DFT results

B2O6Sr3 in R-3c (non-spin-polarized) was studied in r2SCAN meta-GGA, where its ΔH_f equals -3.1 eV/atom.

ordered Ni3Sn0.5Si0.5 in P4/mmm was studied in r2SCAN meta-GGA, where its ΔH_f equals -0.3 eV/atom.

Within HSE06 hybrid DFT, CaI6Sr2 in P42/mnm is found to have a ΔH_f of -1.8 eV/atom.

NaCl-type CaSe was studied in r2SCAN+rVV10, where its ΔH_f equals -2.3 eV/atom. As measured, it has a formation enthalpy of -368.2 kJ/mol (single crystal, 298 K).

Within r2SCAN meta-GGA, half-Heusler LiMgSb in F-43m is found to have a ΔH_f of -0.7 eV/atom.

Within HSE06 hybrid DFT, langasite-type Ga5La3O14Sn is found to have a ΔH_f of -2.5 eV/atom.

Within r2SCAN meta-GGA, BiNi2Sc4Zr in I4/mcm is found to have a ΔH_f of -0.4 eV/atom.

AlAu11Ca in C2/m was studied in r2SCAN meta-GGA, where its ΔH_f equals -0.3 eV/atom.

Cd24Hg7RuTe32 in P-43m was studied in r2SCAN+rVV10, where its ΔH_f equals -0.4 eV/atom.

O6Pd3Sr in Cmmm was studied in r2SCAN meta-GGA, where its ΔH_f equals -1.1 eV/atom.

Sm3ThN4 in Cmmm was studied in r2SCAN meta-GGA, where its ΔH_f equals -1.8 eV/atom.

Within r2SCAN+rVV10, Au2Bi2Ca3 in Cmmm is found to have a ΔH_f of -0.9 eV/atom.

Cu2YZn9 in I41/amd was studied in r2SCAN meta-GGA, where its ΔH_f equals -0.3 eV/atom.

Within r2SCAN meta-GGA, AcC2Co in Amm2 is found to have a ΔH_f of -0.2 eV/atom.

Within r2SCAN meta-GGA, Sc2CrF9 in P-3m1 is found to have a ΔH_f of -3.9 eV/atom.

HfCrB4 in Pbam was studied in r2SCAN meta-GGA, where its ΔH_f equals -0.7 eV/atom.

Within r2SCAN meta-GGA, STi3 in Cmcm is found to have a ΔH_f of -0.9 eV/atom.

Within r2SCAN meta-GGA, Mg2O8Sn3 in P63mc is found to have a ΔH_f of -2.2 eV/atom.

Within r2SCAN meta-GGA, Ag3PrTe3 in R-3 is found to have a ΔH_f of -0.7 eV/atom.

Pt7Ti in Fm-3m was studied in r2SCAN meta-GGA, where its ΔH_f equals -0.4 eV/atom.

Within r2SCAN+rVV10, CdInSbTe in R3m is found to have a ΔH_f of -0.3 eV/atom.

Nb5OPt3 in P63/mcm was studied in r2SCAN meta-GGA, where its ΔH_f equals -1.0 eV/atom.

Within r2SCAN meta-GGA, C4Nb5 in C2/m is found to have a ΔH_f of -0.7 eV/atom.

InNSr in P4/nmm was studied in r2SCAN meta-GGA, where its ΔH_f equals -0.6 eV/atom.